Calculations on an In atom (neighbours O at 2.06, 2.09, 2.22, 2.23, 2.26 and 2.26 Å; nearest metal Ga at 3.02 Å; 2.8 Å from the defect) at interstitial H (charge +1; as a hydroxyl; nearest metals Ga at 2.5 Å, Zn at 2.7 Å, Zn at 2.7 Å, In at 2.8 Å and Zn at 2.8 Å) in amorphous InGaZnO4 (cooled at 3 K/ps) with HSE06 on r²SCAN geometries (remark: such values missed their lab check, which had only other elements; a learned potential made the glass) yield a quadrupole coupling C_Q of ¹¹⁵In of -293 MHz and a field-gradient asymmetry η of 0.27.
Calculations on the reaction Rh(acac)(cod)(g) + 3/4 CH3OH(g) → Rh(s) + CH2CO(g) + 5 C2H4(g) + 7/4 CO(g) (acac: acetylacetonate, cod: 1,5-cyclooctadiene) with ωB97M(2) with measured sublimation enthalpies (remark: the same calculation in ωB97M-V missed its lab check) yield a reaction enthalpy at 298 K of 4.94 eV.
With r²SCAN+rVV10//rev-vdW-DF2, we obtain for Al(Me-amd)(CH₃) on RhAl(110) terminated by both Al and Rh (Me-amd: N,N'-dimethylacetamidinate) (remark: the same calculation in rev-vdW-DF2 missed its lab check) a formation energy (against Al(s), CH4(g), NH3(g) and H2(g)) of 2.55 eV.
Calculations on AlMe2(OiPr) adsorbed on TiN(111), with a full layer of O in the places of the next N (coverage 1.08 per nm², intact) with rev-vdW-DF2 (remark: not checked against measurements; an idealized termination; counts from the monomer, though the vapour can be largely dimers; a bond of the surface opens) yield an adsorption energy (negative if bound) of -1.88 eV.
Calculations on the reaction ZnEt2 → ZnEt* + Et* (ZnEt2 = diethylzinc) at a full inhibitor layer of aniline (bound by aniline → C6H6N* + ½ H2; 2.6 per nm²), less one molecule per cell, on clean molybdenum (110) surface (1.54 nm² cell, gas at 10 Pa) with transition-state theory on rev-vdW-DF2//r²SCAN+rVV10 (remark: not checked against measurements; from a constrained structure, not a true saddle; with estimated vibrations) yield a log10 of the net rate per site in s⁻¹, ignoring competing reactions (150 °C) of 4.4, a log10 of the net rate per site in s⁻¹, ignoring competing reactions (250 °C) of 4.3 and a log10 of the net rate per site in s⁻¹, ignoring competing reactions (350 °C) of 3.4.
Calculations on AlH₂(N(CH₃)₂) adsorbed on Al-terminated RuAl(100) with rev-vdW-DF2 (remark: this method missed its lab check) yield an adsorption energy (negative if bound) of -2.71 eV and a formation energy (against Al(s), CH4(g), NH3(g) and H2(g)) of -0.34 eV.
With harmonic transition-state theory on r²SCAN+rVV10//rev-vdW-DF2, we obtain for MoOBr₂(ad) → MoBr₂(ad) + O(ad) on β-Mo₂N(001) (Mo/N-terminated) (remark: the same calculation in rev-vdW-DF2 missed its lab check on barriers) a log10 of the forward rate constant in s⁻¹ (200 °C) of 4.4, a log10 of the forward rate constant in s⁻¹ (300 °C) of 5.9, a log10 of the forward rate constant in s⁻¹ (400 °C) of 6.9 and a log10 of the backward rate constant in s⁻¹ (300 °C, per site at unit coverages) of 7.6.
With r2SCAN, we obtain for the IDB*-type inversion domain boundary on the (101̄0) plane of hexagonal AlN (aluminium nitride) (P6₃mc) (with 10×10²⁰ free electrons per cm³) (remark: not checked against measurements) a fault energy of 237 mJ/m².